Calculated properties

Pd7AlGe2 in I4/mmm / PBEsol / electronic DOS in a window of about ±0.2 eV centered on the Fermi energy: 0.293 states/eV per atom / shear modulus (VRH average): 58.29 GPa / polycrystalline Young's modulus (Hill): 157.3 GPa / single-crystal elastic constant C11: 236.6 GPa / single-crystal elastic constant C12: 150.7 GPa / single-crystal elastic constant C13: 139.8 GPa
Ga4MgSr(11-20) slab in #187, 4.4 Å thin film / r²SCAN (remark: doubtful) / electronic DOS in a window of about ±0.2 eV centered on the Fermi energy: 0.555 states/eV per atom
PtMn3(311) slab in #221, 4.3 Å thin film / HSEsol (remark: doubtful: the result may owe much to the strain of another method's geometry) / electronic DOS in a window of about ±0.2 eV centered on the Fermi energy: 0.359 states/eV per atom / spin polarization ratio near the Fermi energy: -33.66 % / largest local magnetic moment (spin contribution): 4.227 Bohr magnetons
Ag5Zr(100) slab in #12, 13.1 Å thin film / r²SCAN / electronic DOS in a window of about ±0.2 eV centered on the Fermi energy: 0.526 states/eV per atom
MoZrTi2C4 in #160 / PBEsol / electronic DOS in a window of about ±0.2 eV centered on the Fermi energy: 0.285 states/eV per atom / shear modulus (VRH average): 192.9 GPa / polycrystalline Young's modulus (Hill): 470.6 GPa / single-crystal elastic constant C11: 530.6 GPa / single-crystal elastic constant C12: 135.3 GPa / single-crystal elastic constant C13: 170.7 GPa
La3Pt2In3 in P-62m / AM05 / electronic DOS in a window of about ±0.2 eV centered on the Fermi energy: 0.722 states/eV per atom
Ti2HfSb(110) slab in #63, 7.6 Å thin film / r2SCAN+D3(BJ)-ATM / electronic DOS in a window of about ±0.2 eV centered on the Fermi energy: 1.216 states/eV per atom
chromium monoboride, (100)-oriented film, ~9 Å thick, outermost Cr replaced by Mo / r²SCAN / electronic DOS in a window of about ±0.2 eV centered on the Fermi energy: 0.619 states/eV per atom
FeMnCaGe2(100) slab in #119, 5.8 Å thin film / HSE12s / electronic DOS in a window of about ±0.2 eV centered on the Fermi energy: 0.314 states/eV per atom / spin polarization ratio near the Fermi energy: -0.08 % / largest local magnetic moment (spin contribution): 3.998 Bohr magnetons
In3Hf2Mg(110) slab in #123, 8.8 Å thin film / r²SCAN / electronic DOS in a window of about ±0.2 eV centered on the Fermi energy: 0.652 states/eV per atom
Y6AsSb5(010) slab in #12, 6.4 Å thin film / PBEsol / electronic DOS in a window of about ±0.2 eV centered on the Fermi energy: 0.555 states/eV per atom
V5Ge(100) slab in #65, 4.1 Å thin film / BLYP / electronic DOS in a window of about ±0.2 eV centered on the Fermi energy: 1.248 states/eV per atom
ScPtCu in I4mm, (100) surface, 6.7 Å film / WC / electronic DOS in a window of about ±0.2 eV centered on the Fermi energy: 0.591 states/eV per atom
PdY2Ge(110) slab in #38, 11.5 Å thin film / HSE12 / electronic DOS in a window of about ±0.2 eV centered on the Fermi energy: 0.309 states/eV per atom
Al2TaTi3C2 in #156 / PBEsol / electronic DOS in a window of about ±0.2 eV centered on the Fermi energy: 0.361 states/eV per atom
PtRu in #166 / OFR2 / electronic DOS in a window of about ±0.2 eV centered on the Fermi energy: 1.411 states/eV per atom / Fermi velocity averaged over the Fermi surface: 4.302 10⁵ m/s
AlNiLaMg, (110)-oriented film, ~8 Å thick, indexed on the ordered crystal's axes, outermost Al replaced by Ga / PBEsol / electronic DOS in a window of about ±0.2 eV centered on the Fermi energy: 0.716 states/eV per atom
Al4Cr(101) slab in #87, 12.1 Å thin film / r²SCAN / electronic DOS in a window of about ±0.2 eV centered on the Fermi energy: 0.483 states/eV per atom / spin polarization ratio near the Fermi energy: -25.90 % / largest local magnetic moment (spin contribution): 3.317 Bohr magnetons
TiErGe, (001)-oriented film, ~8 Å thick, outermost Er replaced by Gd / r²SCAN / electronic DOS in a window of about ±0.2 eV centered on the Fermi energy: 0.519 states/eV per atom / spin polarization ratio near the Fermi energy: 69.75 % / largest local magnetic moment (spin contribution): 6.862 Bohr magnetons
Mo3TaTi(010) slab in #42, 9.1 Å thin film / r²SCAN / electronic DOS in a window of about ±0.2 eV centered on the Fermi energy: 0.937 states/eV per atom
PdLa2Ge2(010) slab in #12, 6.6 Å thin film / r²SCAN / electronic DOS in a window of about ±0.2 eV centered on the Fermi energy: 0.671 states/eV per atom
Zn4Sc3Si2 in #189 / LDA / electronic DOS in a window of about ±0.2 eV centered on the Fermi energy: 0.370 states/eV per atom
ZnAg4Pd5(110) slab in #123, 6.0 Å thin film / rev-vdW-DF2 / electronic DOS in a window of about ±0.2 eV centered on the Fermi energy: 0.585 states/eV per atom
In5Zr4Sc in #123 / HSE03 / electronic DOS in a window of about ±0.2 eV centered on the Fermi energy: 0.612 states/eV per atom